Calculated properties

1. Sn3S5Se in P31m, #157, -0.75% equibiaxial strain in (0001): PET-OMAD-S+D3(BJ) (machine-learned potential) mean atomic volume 21.4 Å³/atom
2. AgAlS2 in P3m1: HSE calculated lowest direct band-gap energy E_dir 3.143 eV; vs expt.: AgAlS2 (chalcopyrite, I-42d): band gap 3.13 eV